DFT results

CuCN in P6mm, +2.4% biaxial strain in the (11-20) plane by r2SCAN (remark: doubtful) → strain energy per atom 16.62 meV atom⁻¹
monoclinic Ag3Au2Sc2 in C2/m, monoclinic by r2SCAN → V/N 18.2 A^3/atom
Ti3C in Pnma by PBEsol → θD from the mean sound velocity 604.5 K
monoclinic WSrAs3 in C2/m, monoclinic by PET-OMAD-S (machine-learned potential) → lowest optical-branch frequency at the BZ center (negative for an imaginary mode) 59.64 cm-1